Simulation summary

Ta (single atom) / free-standing pristine hexagonal SiO2 bilayer
functional: HSE06+rVV10 on r2SCAN+rVV10 geometries
remark: not checked against measurements; a lower path may be missing; assumes that the spin changes freely
energy barrier for passing through the monolayer from its lowest-energy site: 2.42 eV